Crystal	Space group	Case	Functional	Remark	Result
C	Fd-3m	Pt on C's site, charge +1, spin 1/2, about C3v symmetry, nucleus: C with 4 C at 1.52 to 1.54 Å, 3.65 Å from the atom with the most spin, mean of 3 alike	HSE06	-	isotropic ¹³C hyperfine coupling constant 7.10 MHz; dipolar part of the ¹³C hyperfine interaction, (A∥ − A_iso)/2 1.20 MHz; local spin population from Voronoi analysis 0.008 electrons; s-projected spin magnetization within the atom's PAW sphere 0.001 electrons; l = 1 component of the spin population in the atom's PAW sphere 0.005 electrons
4H-SiC	P6_3mc, #186	Mg-B pair (MgSi–BSi), 4H polytype, charge 0, spin 3/2, on the quasi-cubic site of Si and the quasi-cubic site of Si, about C1 symmetry, nucleus: C with 3 Si at 1.85 to 1.87 Å and 1 Mg at 2.15 Å, 3.63 Å from the atom with the most spin	DD-PBE0 on HSE06 geometries	the ground state is unsure	isotropic ¹³C hyperfine coupling constant 10.1 MHz; dipolar part of the ¹³C hyperfine interaction, (A∥ − A_iso)/2 11.6 MHz; local spin population from Voronoi analysis 0.371 electrons